Calculated properties

Formula & Space group & Case & Functional & Maximum host-atom displacement [angstrom] \\
\hline
Ca2In8Ga & P4/mmm & neutral C interstitial, 33-atom cell & DFT-r2SCAN & 0.527 \\